Simulation summary

compound & space group & system & theory & remark & highest phonon wavenumber at q = 0 (without LO–TO splitting) [cm-1] \\
\hline
MgZnO2 & P4/mmm & -1% uniaxial strain along [100] & LDA & without LO-TO splitting & 512 \\
Sn$_2$GeSe$_6$ & P-31m, trigonal & external pressure of 4.5 GPa & SevenNet-0+D3(BJ) (machine-learned potential) & without LO-TO splitting & 227 \\